Simulation summary

- SnPbCa2Si2O10 (P21): HSE06 theoretical bandgap energy 3.19 eV
- Zn7HgSb16F64 (C2/m): HSE06 theoretical bandgap energy 4.50 eV
- In2Tl2K2RbI7 (R-3m): HSE06 theoretical bandgap energy 2.98 eV
- Sr3GeTe (Pnma): HSE06 theoretical bandgap energy 0.36 eV
- Mo2SrO7 (P-1): HSE06 theoretical bandgap energy 3.70 eV
- tricalcium tellurate (R-3): HSE06 theoretical bandgap energy 4.96 eV
- WCuAgTe4 (I222): HSE06 theoretical bandgap energy 1.03 eV
- SnRhCl5 (P21/c): HSEsol theoretical bandgap energy 3.27 eV